Computed values

monoclinic Bi1 Ga1 O3 in Cm, monoclinic, at 12 gigapascals by DFT (PBEsol) -> static dielectric constant 140.3
rhombohedral K1 La1 S1 Te1 in R3m, rhombohedral by r2SCAN meta-GGA -> static dielectric constant 12.3
CsLaLuF7 in Amm2 by DFT (PBEsol) -> static dielectric constant 9.9
monoclinic Ca2 Se5 W1 in C2, monoclinic by DFT (PBEsol) (remark: doubtful) -> static dielectric constant 25.2
trigonal ordered LaTlS$_{0.5}$Se$_{1.5}$ in P3m1, trigonal, lattice fixed to that of Y$_2$Tl$_2$SSe$_3$ by r2SCAN meta-GGA -> static dielectric constant 18.3
rhombohedral Bi2 O6 Pb1 Ti1 in R3, rhombohedral by DFT (PBEsol) -> static dielectric constant 44.1
monoclinic Be1 Cd2 Te3 in Cc, monoclinic by DFT (PBEsol) -> static dielectric constant 11.2
tetragonal B1 Hg2 Li1 Se4 in I$\bar{4}$, tetragonal, biaxial ε$_∥$ = +1.5%, (001) plane by DFT (PBEsol) (remark: doubtful) -> static dielectric constant 18.0